Simulation summary

formula	symmetry	case	method	remark	result
RuTi	Pm-3m	Sc on Ti's site, rich limits set by the pure elements or spontaneous vacancies, ignoring other compounds	PBEsol on r²SCAN geometries	not checked against measurements	dissolution energy of Sc from bulk Sc (Ru-rich) -1.23 eV; dissolution energy of Sc from bulk Sc (Ti-rich) 0.28 eV
cubic NiSi₂	Fm3̄m	Nᵢ center, ground-state configuration, N adjacent to 2 Si and 1 Ni, for NH₃ reacting to give dissolved N and free H₂	r²SCAN+rVV10 on rescaled r²SCAN geometries	not checked against measurements	solution energy E_sol excluding zero-point energy 2.45 eV; E_sol incl. r2SCAN ZPE 2.04 eV
cubic ScAl	Pm3̄m	Mn_Al center, chemical potentials bounded by the elemental phases or spontaneous vacancy formation, competing compounds not considered	PBEsol on r²SCAN geometries	not checked against measurements	dissolution energy of Mn from bulk Mn (Sc-rich) -0.11 eV; dissolution energy of Mn from bulk Mn (Al-rich) 0.83 eV
Ni2Al3	P-3m1	N trapped at a vacancy of Al, the lowest of the inequivalent Al sites, N next to 4 Al, one Ni atom moved from its own site to a site of Al, including the vacancy's formation, N taken from N2 gas, removed Al referred to the pure element	r²SCAN+rVV10 on rescaled r²SCAN geometries	not checked against measurements	solution energy E_sol excluding zero-point energy 2.89 eV; E_sol incl. r2SCAN ZPE 2.91 eV
PtAl2	Fm-3m	interstitial O, most stable site, O next to 3 Al, host Pt displaced off the lattice sites, O taken from H2O with release of H2	r2SCAN meta-GGA	not checked against measurements; the lowest interstitial has a host atom off its site, which may take a high barrier to reach; in the undisturbed crystal it would dissolve less, bind to vacancies more strongly and perhaps move faster	solution energy E_sol excluding zero-point energy 0.15 eV; ZPE-corrected solution energy -0.09 eV
excess Rh atom in non-crystalline Zr₂Al₂O₇	-	net charge +3, Fermi energy at midgap, cell average over ground-state sites	HSE06 on r²SCAN geometries	not checked against measurements; a learned potential made the glass	insertion energy relative to an isolated Rh atom -2.03 eV
NiAl	Pm-3m	Cd on Al's site, rich limits set by the pure elements or spontaneous vacancies, ignoring other compounds	r2SCAN meta-GGA	not checked against measurements	dissolution energy of Cd from bulk Cd (Ni-rich) 0.54 eV; dissolution energy of Cd from bulk Cd (Al-rich) 1.59 eV
Ta5N6	P63/mcm	Ir on Ta's site, the lowest of the inequivalent sites	RPBE on r²SCAN geometries	not checked against measurements	solution energy of Ir relative to bulk Ir and bulk Ta 4.32 eV
cubic TiC	Fm3̄m	Fe_Ti center, chemical potentials bounded by the elemental phases or spontaneous vacancy formation, competing compounds not considered	PBEsol on r²SCAN geometries	not checked against measurements	dissolution energy of Fe from bulk Fe (Ti-rich) 2.32 eV; dissolution energy of Fe from bulk Fe (C-rich) 1.65 eV
single Mo interstitial in amorphous SiOₓ, x = 1.75	-	net charge +1, Fermi energy at midgap, cell average over ground-state sites	PBEsol on r²SCAN geometries	not checked against measurements; the glass is a bond-switching model	dissolution energy relative to bulk Mo 5.89 eV; insertion energy relative to an isolated Mo atom -1.22 eV
hexagonal Os	P6₃/mmc	Be_Os center	PBEsol on r²SCAN geometries	not checked against measurements	dissolution energy of Be, referenced to bulk Be 1.04 eV
Pt-atom interstitial in amorphous SiCN:H film material with hydrogen concentration of 39 at.%	-	net charge -1, Fermi energy at midgap, cell average over ground-state sites	PBEsol on r²SCAN geometries	not checked against measurements; the glass is a bond-switching model	dissolution energy relative to bulk Pt 1.85 eV; insertion energy relative to an isolated Pt atom -4.56 eV